First-principles data

DD-PBE0 on HSE06 geometries gives a substitutional Cr impurity at the In site in bixbyite In2O3 (charge 0, spin 3/2, on the In site with 6 O at a mean 2.18 Å, about S6 symmetry, nucleus: Cr with 6 O at 2.05 Å, part of the defect and with the most spin) (remark: not checked against measurements) a quadrupole coupling eQVzz/h of ⁵³Cr of -3.91 MHz. r2SCAN+rVV10 gives the reaction As (adatom) + Si (top layer) → As (top layer) + Si (adatom) (an adatom's exchange into the top layer) on adsorbate-free Si(001)-(2×1) strained biaxially by +3.0% in the surface plane (2.51 nm² supercell) (remark: not checked against measurements; a bare dimer is flat rather than buckled in some state; a structure isn't fully relaxed; its electronic state is in doubt; on this stretched face a flat dimer may be lower) a reaction energy of -0.33 eV.